First-principles data

Within AM05, RbTaP2O8 (C2/m) (+0.5% uniaxial strain along [001]) (remark: doubtful) is found to have a hole effective mass mh* harmonically averaged over directions of 3.576 m_0.